When orthorhombic Cu1 O2 Sr1 [Cmcm] is calculated with GGA-PBE, the formation energy is -1.73 eV per atom.
We ran GGA-PBE on the (10-10) trigonal Mo1 N2 V1 surface [P-3m1] (4.8-Å-thick slab) (remark: doubtful: it includes the strain energy of another functional's geometry) and found that its surface energy is 2.01 J/m².